Calculated properties

crystal  case  theory  remark  C_Q(¹¹⁵In) [MHz]  asymmetry parameter η of the electric field gradient tensor
In-Ga-O in the amorphous phase (In:Ga at. ratio 1:2)  In atom (with a share of the trapped electrons; neighbours O at 2.10, 2.10 and 2.19 Å; nearest metal Ga at 2.67 Å; 1.67 Å from the defect) at an O vacancy (charge 0; the missing O was bonded to 1 In and 2 Ga; nearest metals In at 1.7 Å, Ga at 1.8 Å, Ga at 2.8 Å, Ga at 3.1 Å and In at 3.3 Å)  HSE06 on r2SCAN geometries  such values missed their lab check, which had only other elements; a learned potential made the glass; includes a lasting rearrangement of the glass  -357  0.85